We ran PBE0-D3(BJ) on r2SCAN+rVV10 geometries on the reaction Ge-Ge + H2O → Ge-OH + H-Ge of one molecule with one Ge-Ge bond in amorphous GeSe (mean over 3 typical bonds) (remark: barely checked against measurements; a learned potential made the glass; probably about 0.2 eV too low, to judge by coupled cluster on molecules; many such bonds gave no path; at some sites the attacked bond doesn't fully break; at some sites it includes a lasting rearrangement of the glass) and found that its transition-state energy (relative to the free gas and the empty glass) is 1.86 eV.

We ran PBE0-D3(BJ) on r2SCAN+rVV10 geometries on the reaction B-C + CH3OH → B-OCH3 + H-C of one molecule with one B-C bond in amorphous Si28B24N54C8H10 cell representing SiBCN with 8 at.% H (at one 1.6 Å bond picked as typical, with the attacked B bonded to 2 N and 1 C, and the leaving C to 2 B and 2 Si at angles of 92°, 118° and 121° to the bond) (remark: barely checked against measurements; the glass is a bond-switching model; this glass's gap and easiest reactions may be those of defects; probably about 0.2 eV too low, to judge by coupled cluster on molecules) and found that its transition-state energy (relative to the free gas and the empty glass) is 2.28 eV.

We ran HSE06-D3(BJ)//r2SCAN+rVV10 with a ωB97M-V cluster correction on the etch step (*O)3SiF + HCl(g) + H2O(g) → (*O)2SiClF + *OH + H2O(g) (HCl breaking the Si-O back bond, with H2O as the proton's relay) on α-cristobalite SiO2(101) slab terminated by 4.9 single Si–OH groups per nm² of surface (1.63 nm² cell) (remark: r2SCAN+rVV10 missed its lab check on barriers; a higher saddle may lie on the way) and found that its transition-state energy (relative to the separated reactants) is 0.69 eV and its reverse barrier (from the adsorbed products) is 0.40 eV.

When the reaction Ga-O + NH3 → Ga-NH2 + H-O of one molecule with one Ga-O bond in vitreous Ga2O3 (mean over 3 typical bonds) is calculated with PBE0-D3(BJ) on r2SCAN+rVV10 geometries (remark: barely checked against measurements; a learned potential made the glass; probably about 0.2 eV too low, to judge by coupled cluster on molecules; the search is unsure in glasses with a metal; at some sites the attacked bond doesn't fully break; a higher saddle may lie on the way; at some sites it includes a lasting rearrangement of the glass), the transition-state energy (relative to the free gas and the empty glass) is 2.26 eV.

We ran r2SCAN+rVV10 on the reaction Zn-O + H2 → Zn-H + H-O of one molecule with one Zn-O bond in vitreous InGaZnO4 (at one 1.97 Å bond picked for a low transition state, with the attacked Zn bonded to 4 O, and the leaving O to 2 Zn and 2 In at angles of 84°, 113° and 166° to the bond) (remark: barely checked against measurements; a learned potential made the glass; probably about 0.2 eV too low, to judge by coupled cluster on molecules; the search is unsure in glasses with a metal; reducing the cations instead may be far more favourable) and found that its transition-state energy (relative to the free gas and the empty glass) is 0.84 eV and its activation barrier (from the molecule's lowest state beside the bond) is 0.69 eV.

When the reaction La-O + H2 → La-H + H-O of one molecule with one La-O bond in vitreous LaAlO3 (at one 2.22 Å bond picked for a low product, with the attacked La bonded to 6 O, and the leaving O to 3 La at angles of 118° and 127° to the bond) is calculated with rev-vdW-DF2 on r2SCAN+rVV10 geometries (remark: barely checked against measurements; a learned potential made the glass; probably about 0.2 eV too low, to judge by coupled cluster on molecules; the search is unsure in glasses with a metal; the attacked bond doesn't fully break), the transition-state energy (relative to the free gas and the empty glass) is 0.63 eV and the activation barrier (from the molecule's lowest state beside the bond) is 0.51 eV.

When the reaction N-SiH2(NEt2)* + NH2 → N-SiH(NH2)(NEt2)* + H (ligand's substitution by a radical; following N-H* + SiH2(NEt2)2 → N-SiH2(NEt2)* + HNEt2; the grafted Si is bonded to one NH of the surface) on NH2/NH-terminated β-Si3N4(0001) (6.0 NH2 nm⁻², 6.0 NH nm⁻²) (1.50 nm² cell) is calculated with HSE06-D3(BJ)//r2SCAN+rVV10 (remark: not checked against measurements; a barrierless path may exist; a higher saddle may lie on the way; a lower path may exist), the transition-state energy (relative to the separated reactants) is 0.04 eV and the reverse barrier (from the adsorbed products) is 0.90 eV.

We ran r2SCAN on r2SCAN+rVV10 geometries on the reaction Si-Si + NH3 → Si-NH2 + H-Si of one molecule with one Si-Si bond in silicon-rich hydrogenated amorphous silicon nitride (SiN:H) with 13% H (modelled as Si52N56H16) (at one 2.34 Å bond picked as typical, with the attacked Si bonded to 3 N and 1 Si, and the leaving Si to 2 N and 2 Si at angles of 98°, 118° and 121° to the bond) (remark: barely checked against measurements; the glass is a bond-switching model; other bonds change too; probably about 0.2 eV too low, to judge by coupled cluster on molecules; leaves out any barrier to the bond's final parting) and found that its transition-state energy (relative to the free gas and the empty glass) is 2.66 eV.

When the reaction Se-Se + H2S → Se-SH + H-Se of one molecule with one Se-Se bond in amorphous GeSe2 (lowest found in a search over such bonds) is calculated with rev-vdW-DF2 on r2SCAN+rVV10 geometries (remark: barely checked against measurements; a learned potential made the glass; probably about 0.2 eV too low, to judge by coupled cluster on molecules; a higher saddle may lie on the way), the transition-state energy (relative to the free gas and the empty glass) is 0.60 eV.

When the reaction Si-O + HCl → Si-Cl + H-O of one molecule with one Si-O bond in borosilicate glass with four B to 15 Si (modelled as Si30B8O72) (at one 1.62 Å bond picked as typical, with the attacked Si bonded to 4 O, and the leaving O to 2 Si at an angle of 130° to the bond) is calculated with PBE0-D3(BJ) on r2SCAN+rVV10 geometries (remark: barely checked against measurements; the glass is a bond-switching model; probably about 0.2 eV too low, to judge by coupled cluster on molecules; the highest of 2 saddles), the transition-state energy (relative to the free gas and the empty glass) is 1.56 eV and the activation barrier (from the molecule's lowest state beside the bond) is 0.88 eV.

We ran rev-vdW-DF2//r2SCAN+rVV10 on the etch step (*Si)GeCl3 + Cl(g) → *Si• + GeCl4(g) (Cl• breaking the last Ge-Si back bond, from the Ge side) on H-terminated Si(111) with one H per top-layer Si atom (1.15 nm² cell) (remark: r2SCAN+rVV10 missed its lab check on barriers; semilocal DFT tends to lower or remove radicals' barriers; without the halogen atom's spin-orbit coupling) and found that its transition-state energy (relative to the separated reactants) is -0.27 eV.

We ran rev-vdW-DF2 on r2SCAN+rVV10 geometries on the reaction Si-C + CH3OH → Si-OCH3 + H-C of one molecule with one Si-C bond in a-SiC:H with 42 at.% H (modeled as Si40C44H60) (at one 1.88 Å bond picked as typical, with the attacked Si bonded to 3 C and 1 Si, and the leaving C to 2 H and 2 Si at angles of 101°, 113° and 116° to the bond) (remark: barely checked against measurements; the glass is a bond-switching model; probably about 0.2 eV too low, to judge by coupled cluster on molecules) and found that its transition-state energy (relative to the free gas and the empty glass) is 2.91 eV and its activation barrier (from the molecule's lowest state beside the bond) is 2.83 eV.